Calculated properties

When monoclinic CuAl₂Se₃Br (#8) (on the lattice of CuAl2Se3I) is calculated with r2SCAN meta-GGA, the lowest optical-branch frequency at the BZ center (negative for an imaginary mode) is 49.29 cm^-1, the average electronic part of the relative permittivity is 5.284 and the long-wavelength index of refraction (isotropic average) is 2.299.
We ran r2SCAN meta-GGA on Mg2YAg (F-43m) (remark: without LO-TO splitting) and found that its highest optical phonon frequency at Γ is 250 cm^-1.